Crystal, System, Method, Remark, a-axis lattice constant [angstrom], c lattice parameter [angstrom]
Li-Ti co-doped wurtzite AlN with 4.17% Li and 8.33% Ti on the cation sites, "fully relaxed Al₄₂Ti₄Li₂N₄₈ supercell, one special quasi-random structure", HSE06, not checked against measurements, 3.129, 4.970
wurtzite Al0.75Sc0.25N with Lu on 8.33% of the cation sites, "stress-free, one quasi-random Al32Sc12Lu4N48 cell", r²SCAN+rVV10, not checked against measurements, 3.275, 5.019